1. IrNi5Cu2Al8 in Cmmm, #65, uniaxial [100] strain of +2.4%: DFT (PBEsol) longest Ni bond length in the first coordination shell 2.523 Å, average strain perpendicular to the loading direction -1.036 %